{"compound": "Na2LiPr3Cl12", "space_group": "P1", "method": "r2SCAN+rVV10", "mass per unit volume [g/cm³]": 3.60, "energy relative to the most stable decomposition products [meV/atom]": 29}
{"compound": "La2AcIn", "space_group": "Cmcm", "method": "r2SCAN+rVV10", "mass per unit volume [g/cm³]": 7.58, "energy relative to the most stable decomposition products [meV/atom]": 23, "cohesive energy (E_coh) [eV/atom]": 4.09, "electronic density of states at the Fermi level N(EF) [per eV per atom]": 1.15}
{"compound": "Cs3AuTe2", "space_group": "C2/c", "method": "r2SCAN+rVV10", "bulk modulus [GPa]": 13}
{"compound": "Nb3AsSe3", "space_group": "P6_3/m", "method": "r2SCAN+rVV10", "magnetic moment per atom [μB/atom]": 0.00}
{"compound": "SmMgCuAs2", "space_group": "P3m1", "method": "r²SCAN", "ΔEf [eV/atom]": -0.99}
{"compound": "Sr3InAs3", "space_group": "Pnma", "method": "r²SCAN", "magnetic moment per atom [μB/atom]": 0.00}
{"compound": "KNaO", "space_group": "P4/nmm", "method": "r²SCAN", "mass per unit volume [g/cm³]": 2.67, "energy relative to the most stable decomposition products [meV/atom]": 2, "cohesive energy (E_coh) [eV/atom]": 2.85}
{"compound": "CdAs2O6", "space_group": "P-31m", "method": "r²SCAN", "remark": "without LO-TO splitting", "highest-frequency Γ mode without LO–TO splitting [cm^-1]": 753}
{"compound": "PtCdIn", "space_group": "P4_2/mmc", "method": "r²SCAN", "atomic volume [Å³ per atom]": 21.8}
{"compound": "LiMnB4", "space_group": "P6/mmm", "method": "GGA-PBE", "magnetic moment per atom [μB/atom]": 0.00}
{"compound": "ZnIn2Se2S2", "space_group": "C2", "method": "r2SCAN, averaged at 300 K", "average effective mass of holes [m_0]": 0.50}
{"compound": "LiSrLaCl6", "space_group": "P3", "method": "HSE06", "calculated smallest direct gap [eV]": 6.07}
{"compound": "SmPaP2", "space_group": "R-3m", "method": "PBEsol, Reuss's bound at 300 K", "Reuss-averaged bulk modulus at 300 K (PBEsol) [GPa]": 109}
{"compound": "Li2CO3", "space_group": "Cmc2_1", "method": "r²SCAN", "maximum electromechanical coupling coefficient k_t² [%]": 4.9, "maximum longitudinal piezoelectric coefficient d33 [pC/N]": 5.7, "maximum longitudinal piezoelectric stress coefficient [C/m²]": 0.46, "piezoelectric voltage coefficient g33 along the direction of its maximum [mV m/N]": 111.7, "dh [pC/N]": 6.0, "maximum shear piezoelectric coefficient [pC/N]": 12.3}
{"compound": "CsTaO3", "space_group": "R3m", "method": "r²SCAN", "magnetic moment per atom [μB/atom]": 0.00}
{"compound": "Ti2TaO", "space_group": "R-3m", "method": "r²SCAN", "magnetic moment per atom [μB/atom]": 0.00}